bare TiN(100) versus amorphous HfO2 with 6.7 OH per nm², initial uptake of MoO2Cl2 after the inhibitor acetylacetone (enol) (100 Pa; a full layer wherever it stays), precursor at 10 Pa; transition-state theory on optB88-vdW//r²SCAN+rVV10 (no better than guessing on published processes) (remark: r2SCAN+rVV10 missed its lab check on sticking probabilities; first steps on ideal surfaces, not a film's selectivity; one patch of a glass that a learned potential made; this approach missed its lab check on selectivity; uptake on HfO2 is rough); log10(rate on TiN(100) / rate on HfO2) at 250 °C -3.6